Calculated properties

Within PET-OMAD-S (machine-learned potential), Na2AgPd3Al4 [P-4m2] (remark: doubtful: it relaxed to a cell whose proportions differ from the given one's by over 8%) is found to have an elastic modulus C44 of 24.36 GPa, a Poisson's ratio (Voigt–Reuss–Hill average) of 0.397, a polycrystalline longitudinal sound velocity of 4.187 km/s, an aggregate shear-wave velocity VS of 1.733 km/s and a θD^el of 221.2 K.
rhombohedral Mn3 Ni1 S6 [R3̄, No. 148] was studied in PET-OMat-S (machine-learned potential), where its elastic modulus C44 equals 31.73 GPa, its Poisson's ratio (Voigt–Reuss–Hill average) equals 0.217, its polycrystalline longitudinal sound velocity equals 4.941 km/s, its aggregate shear-wave velocity VS equals 2.971 km/s and its θD^el equals 388.9 K.
trigonal C1 Mo1 N1 Ta1 [P3m1, No. 156] was studied in PET-OMat-S (machine-learned potential), where its elastic modulus C44 equals 208.2 GPa, its Poisson's ratio (Voigt–Reuss–Hill average) equals 0.245, its polycrystalline longitudinal sound velocity equals 7.179 km/s, its aggregate shear-wave velocity VS equals 4.175 km/s and its θD^el equals 624.0 K.
trigonal Si1 Te3 Y1 [P3̄1m, No. 162] was studied in MACE-MPA-0+D3(BJ) (machine-learned potential), where its elastic modulus C44 equals 8.92 GPa and its Poisson's ratio (Voigt–Reuss–Hill average) equals 0.218.